DFT results

optB88-vdW//rev-vdW-DF2 run on MoO(CH₃)Cl₂* → Mo(CH₃)Cl₂* + O* on Mo(110) (remark: this method puts whole depositions too far uphill; a bond is so stretched that an adsorbate may be little more than its pieces) finished: ΔE of reaction with adsorbates at infinite separation = -0.33 eV
r2SCAN+rVV10//rev-vdW-DF2 run on BH₂OH* fragmentation step giving BH₂* + OH* on an Ru(0001) slab (remark: not checked against measurements) finished: ΔE of reaction with adsorbates at infinite separation = 0.72 eV